low quartz (silica), C_i, charge +1, spin 1/2, about C1 symmetry, nucleus: Si with 3 O at 1.58 to 1.59 Å and 1 C at 2.00 Å, 2.64 Å from the atom with the most spin by HSE06 hybrid DFT (remark: a lower, rearranged state exists; the isotropic part lacks core polarization) → ²⁹Si Fermi contact term -158 MHz, axial component b of the ²⁹Si hyperfine tensor (A∥ = a + 2b) -15.2 MHz
amorphous InGaZnO4, Ga atom (bonded to 4 O and 1 H; to 4 O without the defect; 1.68 Å from the defect) at interstitial H (charge -1; as H on metal; nearest metals Zn at 1.6 Å, Ga at 1.7 Å, Zn at 3.0 Å, Zn at 3.2 Å and Ga at 3.3 Å) by LAK on r²SCAN geometries (remark: such values missed their lab check; a learned potential made the glass; usually not the lowest form at this charge) → ⁷¹Ga quadrupolar coupling constant C_Q 14.4 MHz
O adatom on Ru(0001) precovered with 5.9 O atoms per nm², cell cross-section 1.02 nm^2 by rev-vdW-DF2 (remark: this method missed its lab check on clean surfaces) → ΔEf [H2O(g)/H2(g) reference] 0.04 eV, ΔE_ads relative to the clean surface (positive = weaker adsorption) 0.67 eV